Task: estimate the HSE06 result for Cs2BeTe2 in Ibam.
Answer: calculated band gap 3.25 eV

Task: estimate the HSE06 result for α-SrTa2O6.
Answer: least vertical distance from the electrons' band to the next, near its edge, in HSE06, up to 5 eV 0.17 eV

Q: What does r2SCAN give for a (111) slab of AuPO4 in C2/c?
A: The surface energy is 0.93 J/m2.

Task: estimate the r2SCAN result for a (0001) slab of α-Ta2C.
Answer: adsorption energy of F by r2SCAN -2.068 eV

Task: estimate the r2SCAN result for La3DyC8 in P4/mmm.
Answer: density 5.72 g/cm³, energy above competing phases 44 meV/atom and states at Fermi level 0.31 per eV per atom

Task: estimate the r2SCAN+U result for LiNi2O4 in Imma.
Answer: largest atomic moment 0.95 μB, magnetisation 0.18 T and lead of parallel spins over the best other order 3 meV per magnetic atom

Task: estimate the r2SCAN result for a (20-1) slab of Cu8InGa7O16 in C2/m.
Answer: surface energy 0.82 J/m2

Task: estimate the r2SCAN result for double perovskite Ba2MgTeO6.
Answer: volume 13.4 Å³/atom

Task: estimate the r2SCAN result for MgAlO(PO4) in Pnnm.
Answer: density 2.94 g/cm³, energy above competing phases 107 meV/atom and cohesive energy 5.71 eV/atom
In the lab, MgAlO(PO4) (α, monoclinic) shows a density of 2.71 g/cm³ (calculated from X-ray cell).

Task: estimate the r2SCAN+rVV10 result for NaAgBi in P4/nmm.
Answer: shear modulus 8 GPa and Young's modulus 22 GPa

Q: What does r2SCAN+rVV10 give for a (100) slab of Ta5W in C2/m?
A: The work function is 3.96 eV.

Q: What does r2SCAN give for a (101) slab of TiOsSi in Ima2?
A: The surface energy is 2.27 J/m2.